bilayer of GaSe-type GaInTe2 (Te-Ga-In-Te from the bottom) sliding from AbbA BaaB to AbbA CbbC stacking, atomic planes listed from the bottom, A/B/C for anions and a/b/c for cations by r2SCAN+rVV10 (remark: not checked against measurements) → sliding barrier (out of AbbA CbbC stacking) 18.86 meV per unit cell
bilayer of α-In2Se3-type Al2Se3 (fourfold side down) sliding from AbBcA BaAcB to AbBcA CbBaC stacking, atomic planes listed from the bottom, A/B/C for anions and a/b/c for cations by rev-vdW-DF2 (remark: not checked against measurements; rough, as the gap is nearly or fully closed; sensitive to the choice of valence shells; a change to the β form may be easier than sliding) → sliding barrier (out of AbBcA BaAcB stacking) 15.79 meV per unit cell, sliding barrier per area (out of AbBcA BaAcB stacking) 1.286 meV/Å², sliding barrier (out of AbBcA CbBaC stacking) 13.88 meV per unit cell
bilayer MoSSe along the AbA BcB → AbA CaC sliding path (bottom layer Se-Mo-S, top layer S-Mo-Se, read upward), out-of-plane pressure of 2 GPa, stacking labeled bottom to top, anions in uppercase by optB86b-vdW (remark: not checked against measurements; sensitive to the choice of valence shells) → sliding barrier 29.19 meV per unit cell, sliding barrier per area 3.240 meV/Å², peak interlayer shear stress 875 MPa